{"formula": "gas-phase ion-pair dissociation e⁻ + TaCl4(NiPr2) → TaCl3(NiPr2)⁺ + Cl⁻ + e⁻", "xc": "PBE0-D3(BJ)//ωB97X-D3(BJ)", "remark": "not checked against measurements", "thermochemical reaction threshold ΔE(0 K) [eV]": 6.30}
{"formula": "gas-phase dissociative ionization e⁻ + ScCp2(SH) → ScCp(SH)⁺ + Cp + 2 e⁻", "xc": "PBE0-D3(BJ)//ωB97X-D3(BJ)", "remark": "not checked against measurements", "thermochemical reaction threshold ΔE(0 K) [eV]": 10.17}
{"formula": "gas-phase dissociative electron attachment e⁻ + Co(MeCp)(chd) → Co(chd) + MeCp⁻", "case": "chd: 1,3-cyclohexadiene", "xc": "PBE0-D3(BJ)//ωB97X-D3(BJ)", "remark": "not checked against measurements; the double hybrid and the other functionals disagree; a ground state's spin is unsure", "thermochemical reaction threshold ΔE(0 K) [eV]": 2.42}
{"formula": "the gas-phase dissociative ionization e⁻ + MoCpH(CO) → MoCp(CO)⁺ + H + 2 e⁻", "xc": "CCSD(T)//ωB97X-D3(BJ)", "remark": "not checked against measurements; some of this molecule's thresholds have a large triples correction", "thermochemical reaction threshold ΔE(0 K) [eV]": 9.28}
{"formula": "the gas-phase dissociative electron attachment e⁻ + La(NH2)(OEt)2 → La(NH2)(OEt) + OEt⁻", "xc": "CCSD(T)//ωB97X-D3(BJ)", "remark": "not checked against measurements", "thermochemical reaction threshold ΔE(0 K) [eV]": 3.07}
{"formula": "gas-phase ion-pair formation e⁻ + SnH2(NMe2)2 → SnH2(NMe2)⁻ + NMe2⁺ (rearranged) + e⁻", "xc": "PBE0-D3(BJ)//ωB97X-D3(BJ)", "remark": "not checked against measurements", "thermochemical reaction threshold ΔE(0 K) [eV]": 6.40}
{"formula": "gas-phase dissociative ionization e⁻ + GeCl2(NMe3) → GeCl(NMe3) + Cl⁺ + 2 e⁻", "xc": "CCSD(T)//ωB97X-D3(BJ)", "remark": "not checked against measurements", "thermochemical reaction threshold ΔE(0 K) [eV]": 17.05}
{"formula": "the gas-phase dissociative electron attachment e⁻ + CoF(iPr-amd) → Co(iPr-amd)⁻ + F", "case": "iPr-amd: N,N'-diisopropylacetamidinato", "xc": "PBE0-D3(BJ)//ωB97X-D3(BJ)", "remark": "not checked against measurements; a ground state's spin is unsure", "thermochemical reaction threshold ΔE(0 K) [eV]": 5.08}
{"formula": "gas-phase dissociative ionization e⁻ + SeMe(OtBu) → SeMe + OtBu⁺ (rearranged) + 2 e⁻", "xc": "ωB97M-V//ωB97X-D3(BJ)", "remark": "not checked against measurements", "thermochemical reaction threshold ΔE(0 K) [eV]": 8.08}
{"formula": "gas-phase dissociative ionization e⁻ + HfH(NMe2)3 → HfH(NMe2)2 + NMe2⁺ (rearranged) + 2 e⁻", "xc": "ωB97M-V//ωB97X-D3(BJ)", "remark": "not checked against measurements", "thermochemical reaction threshold ΔE(0 K) [eV]": 10.08}
{"formula": "the gas-phase ion-pair formation e⁻ + Fe(CO)3(thf) → Fe(CO)3⁻ + THF⁺ + e⁻", "case": "thf: tetrahydrofuran", "xc": "ωB97M-V//ωB97X-D3(BJ)", "remark": "not checked against measurements; far from the other functionals; a ground state's spin is unsure", "thermochemical reaction threshold ΔE(0 K) [eV]": 8.88}
{"formula": "dissociative attachment of a free electron to OsO3F2 (gas phase, products OsO3F⁻ and F)", "xc": "CCSD(T)//ωB97X-D3(BJ)", "remark": "not checked against measurements; some of this molecule's thresholds have a large triples correction", "thermochemical reaction threshold ΔE(0 K) [eV]": -0.10}